Q: What does PBE give for ordered Sn0.5Ge1.5SiN4 (space group Pm)?
A: The m_h* (harmonic average over directions) is 1.560 m_0.